Calculated properties

Q: What does LDA (VWN) give for bismuthinite (Bi2S3) (Pnma)?
A: The calculated direct band gap is 1.168 eV.
Measurements on Bi2S3 (Pnma) find a smallest direct gap of 1.7 eV (electrodeposited film).

Q: What does PBEsol give for tetragonal SnTiSr2O6 (P4/mmm)?
A: The formation energy is -2.75 eV atom⁻¹.

Task: estimate the PET-OMAD-S (machine-learned potential) result for tetragonal PbSnNa2I6 (P4/mmm) (under an applied pressure of 6 GPa).
Answer: volume per atom 37.3 Å3/atom

Task: estimate the r2SCAN result for CrB-type YSi (Cmcm) (remark: doubtful: it includes the strain energy of another functional's geometry).
Answer: formation energy -0.92 eV atom⁻¹
In experiments on YSi (Cmcm), the formation enthalpy is -135 kJ/mol (298 K).

Task: estimate the HSE06@PBE result for monoclinic Ga2Se3 (under biaxial strain of -2.25% in the (001) plane, other dimensions fixed).
Answer: calculated energy gap 2.03 eV
As measured, unstrained Ga2Se3 (β, Cc) has a band gap of 1.98 eV (300 K, indirect, optical absorption).

Task: estimate the PBEsol result for trigonal TiZrHfN3 (P3m1) ((0001) plane strained biaxially by +0.5%).
Answer: strain perpendicular to the (0001) plane -0.415 %

Task: estimate the PBEsol+D3 result for InGaSb2 (P3m1).
Answer: formation energy -0.06 eV atom⁻¹

Task: estimate the r2SCAN result for trigonal Ga2AlSb3 (P3m1) (remark: doubtful: two programs disagree under PBEsol).
Answer: volumetric mass density 5.055 g/cm^3

Task: estimate the PBEsol result for low quartz (SiO2) ((0001) plane strained biaxially by -2.4%).
Answer: elastic strain energy 4.678 meV per atom and avg. in-plane stress (+ = tension) -2.070 GPa

Task: estimate the LDA result for Mg3Pb5Se2Te6 (Cm).
Answer: volume per atom 31.9 Å3/atom

Task: estimate the r2SCAN result for monoclinic ordered Ta0.5Nb0.5As (Pm).
Answer: volumetric mass density 8.783 g/cm^3, average nearest-neighbor distance 2.524 angstrom, unit-cell parameter a 6.481 angstrom, b-axis lattice constant 3.305 angstrom, c-axis lattice parameter 11.22 angstrom and conventional unit cell angle β 90.02 °

Task: estimate the rigid-ion Morse (force field) result for MgZnO2 (P3m1) (-1% biaxial strain in the (0001) plane).
Answer: elastic strain energy 1.203 meV per atom and avg. in-plane stress (+ = tension) -1.663 GPa

Q: What does PBEsol give for tetragonal ordered SrZr0.5Ti0.5O3 (P4mm)?
A: The volume per atom is 13.1 Å3/atom.

Q: What does r2SCAN give for orthorhombic MnCd2O4 (Fmmm) (remark: doubtful: it includes the strain energy of another functional's geometry)?
A: The formation energy is -1.47 eV atom⁻¹.

Q: What does PW91 give for cubic MoBaO3?
A: The DOS near E_F (about ±0.2 eV) is 0.396 states/eV per atom.

Task: estimate the PBE result for orthorhombic Zr2HfBa3O9 (Cmmm) (remark: doubtful).
Answer: harmonic average of the effective mass of holes over crystal directions 1.219 m_0

Q: What does r2SCAN give for CdI2-type FeBr2?
A: The calculated energy gap is 0.00 eV.

Q: What does r²SCAN+rVV10 give for tetragonal TiNbSr2O6 (I4/m)?
A: The calculated energy gap is 0.00 eV.

Q: What does SevenNet-l3i5 (machine-learned potential) give for PtPd2RuSi4 (Pm) (remark: without LO-TO splitting)?
A: The highest-frequency Γ mode without LO–TO splitting is 366 cm⁻¹.

Task: estimate the SevenNet-l3i5 (machine-learned potential) result for Ba2ZrNbO6 (P4/mmm).
Answer: volume per atom 14.9 Å3/atom

Task: estimate the PBEsol result for 14H-SiC (under uniaxial strain of +1.6% in the [11-20] direction).
Answer: calculated direct band gap 2.770 eV
In experiments on unstrained SiC (3C, F-43m), the smallest direct gap is 6.0 eV (298 K).

Q: What does r2SCAN give for rhombohedral Ti2BiLiO6 (R3) ((0001) plane strained biaxially by -2%)?
A: The calculated direct band gap is 3.257 eV.

Q: What does PBEsol give for monoclinic Al8C3Si3 (Cm) ((001) plane strained biaxially by +2%)?
A: The volume per atom is 15.1 Å3/atom.

Q: What does PBEsol give for ZnSe (R3m) (+1% biaxial strain in the (0001) plane)?
A: The harmonic average of the effective mass of holes over crystal directions is 0.231 m_0, the elastic strain energy is 1.609 meV per atom and the avg. in-plane stress (+ = tension) is 1.272 GPa.
In experiments on unstrained ZnSe (phase not stated), the hole mass is 0.6 m_e (300 K, zincblende and wurtzite not distinguished).